Computed values

According to HSE, a Fe interstitial (Fe_i) in bixbyite In2O3 (Ia-3, #206) (defect charge +3, spin magnetic moment 5 μ_B) has an on-site force constant of Fe (softest direction) of 13.4 eV/Å², an on-site force constant of Fe (intermediate direction) of 13.4 eV/Å² and an on-site force constant of Fe (stiffest direction) of 15.3 eV/Å².
At the r²SCAN level, interstitial Fe in zinc-blende AlAs (F-43m) (neutral, 2 unpaired electrons) shows an on-site force constant of Fe (in any direction) of 4.1 eV/Å².
According to HSE, Fe on C's site in 3C-SiC (F-43m) (charge +2, 2 unpaired electrons, Fe relaxed off the site, like an interstitial beside a vacancy) (remark: from a small supercell, whose images affect the defect strongly) has an on-site force constant of Fe (softest direction) of 6.4 eV/Å², an on-site force constant of Fe (intermediate direction) of 19.8 eV/Å² and an on-site force constant of Fe (stiffest direction) of 19.8 eV/Å².
At the HSE level, a Fe substitutional on Ga (FeGa) in GaN (charge q = 0, 2S = 5) shows an on-site force constant of Fe (softest direction) of 17.6 eV/Å², an on-site force constant of Fe (intermediate direction) of 18.7 eV/Å² and an on-site force constant of Fe (stiffest direction) of 18.7 eV/Å².
According to r²SCAN, a Fe interstitial (Fe_i) in AlN (charge state +2) has an on-site force constant of Fe (softest direction) of 21.3 eV/Å², an on-site force constant of Fe (intermediate direction) of 29.8 eV/Å² and an on-site force constant of Fe (stiffest direction) of 29.8 eV/Å².
At the r²SCAN level, a Fe substitutional on In (FeIn) in rhombohedral ZnInGaO4 (R3m, #160) (ordered structure, charge state +2, 3 unpaired electrons) shows an on-site force constant of Fe (softest direction) of 17.5 eV/Å², an on-site force constant of Fe (intermediate direction) of 22.7 eV/Å² and an on-site force constant of Fe (stiffest direction) of 22.7 eV/Å².